First-principles data

HISS+SOC run on LaAs2 [P21/c], (001) surface, 15.2 Å film finished: computed band gap = 0.74 eV
WC run on CdInGaSiAs₄ [I4̄] finished: cell volume per atom = 24.6 Å^3/atom
DFT (LDA) run on HfSnS₂Te₂ [P3̄m1], I atom occupying a S lattice site, 1-in-8 replacement (remark: doubtful: it includes the strain energy of another functional's geometry) finished: ΔE_sub = 0.32 eV
DFT (r2SCAN) run on Ba₂Bi₂O₂Te₃ [C2/m], neutral interstitial Te, 27-atom supercell, referenced to the pure elements finished: ΔE_f = 2.12 eV
hybrid DFT (HSE06) run on monoclinic barium iridate [C2/m], Co atom occupying an Ir lattice site (site 2 of 4), 1-in-6 replacement finished: total spin moment m_s of the cell = 4 μB, largest atomic spin magnetic moment = 0.837 μB
hybrid DFT (HSE06) run on CsFe₂SbP [Cmcm] (remark: doubtful: it includes the strain energy of another functional's geometry) finished: E_mix (ref. CsFe₂P₂ and CsFe₂Sb₂, both I4/mmm) = -14.61 meV atom⁻¹
r2SCAN+rVV10 run on BaCuCrTe3 [P21/m], (010) surface, 8.4 Å film finished: magnetization M = 0.50 μB per atom
vdW-DF3-opt1 run on zirconium tantalum tungsten carbide (Zr₂Ta₂WC₅) [C2/m] finished: D(E) averaged from about 0.4 eV below to about 0.4 eV above E_F = 0.286 states/eV per atom
HSEsol run on weberite-type Na₂Te₂O₇ finished: computed largest energy gap near the Fermi level = 2.631 eV, computed HOMO-LUMO gap = 2.631 eV
DFT (PBEsol) run on Cu2Sb-type MnAlGe [P4/nmm], In substituting for Al, 1 in 8 finished: D(E) averaged from about 0.4 eV below to about 0.4 eV above E_F = 0.557 states/eV per atom, spin polarization ratio near the Fermi energy = -37.77 %, total spin moment m_s of the cell = 14.11 μB, largest atomic spin magnetic moment = 1.917 μB
hybrid DFT (HSE06) run on RbLiH2Cl4 [I222] (remark: doubtful) finished: directional harmonic mean hole mass ⟨1/m_h*⟩⁻¹ = 1.938 m_e
hybrid DFT (HSE06) run on LaYAgAl intermetallic [P4mm], (110) slab, d_slab = 10.1 Å finished: vacuum work function = 3.08 eV